DFT results

Within r2SCAN, In$_3$Ga$_2$As$_5$ in C2, No. 5 (on the lattice of In3Ga2P5) is found to have an average nearest-neighbour interatomic distance of 2.424 Å and an average As-site bond length (4 nearest neighbors) of 2.479 Å.
Within PBEsol, TlHBr$_2$ in I4/mcm, No. 140 is found to have a formation energy per atom of -0.66 eV/atom.
WIrNi$_4$ in F$\bar{4}$3m, No. 216 (-1.5% biaxial strain in the (001) plane, other dimensions held) was studied in r2SCAN, where its average nearest-neighbour interatomic distance equals 2.409 Å, its shortest Ni–X distance (X in the first shell) equals 2.277 Å and its distance from Ni to its farthest first-shell neighbor equals 2.295 Å.
Within PBEsol+SOC, V$_2$Co$_3$ in Cmcm, No. 63 is found to have a mean density of states in a window of roughly ±0.2 eV centred on E$_F$ of 1.131 states/eV per atom.